Simulation summary

formula & functional & result \\
\hline
Cu adatom on a freestanding 2H-MoS2 monolayer & dielectric-dependent range-separated hybrid r2SCAN & preferred charge state when the Fermi level lies at the middle of the band gap 1 e; maximum stable defect charge q_max 1 e; lowest stable charge state 0.00 e \\
Re substitutional at the W site of freestanding single-layer 2H-WSe2 & rev-vdW-DF2 & preferred charge state when the Fermi level lies at the middle of the band gap 1 e \\
Ge adatom on a freestanding 2H-WS2 monolayer & dielectric-dependent range-separated hybrid r2SCAN & preferred charge state when the Fermi level lies at the middle of the band gap 0.00 e; maximum stable defect charge q_max 2 e; lowest stable charge state 0.00 e \\